Simulation summary

Within DFT-HSE06, AgCuCl₂(112̄0) surface (P3m1) (7.9 Å thick film) is found to have a computed band gap of 2.91 eV.

Within DFT-r2SCAN, InAlPAs (Pmm2) is found to have a computed band gap of 1.49 eV.

In experiments on Se (P3121), the band gap is 1.79 eV. Within HSE06+D3(BJ), trigonal Se is found to have a computed band gap of 1.63 eV.

Within revTPSS, Be4La2YScO10 (P1) is found to have a computed band gap of 4.42 eV.